First-principles data

Formula	Theory	Cu-I distance (reacting bond in the first reactant) [Å]	Cu-I Mayer bond order (reacting bond in the first reactant)	Hirshfeld charge on the Cu in the first reactant [e]	Al-N distance (reacting bond in the second reactant) [Å]	Al-N Mayer bond order (reacting bond in the second reactant)	Hirshfeld charge on the Al in the second reactant [e]
the gas-phase ligand exchange CuI + Al(N(CH3)2)3 → Cu(N(CH3)2) + Al(N(CH3)2)2I	ωB97X-D3(BJ)	2.37	1.04	0.36	1.78	1.11	0.58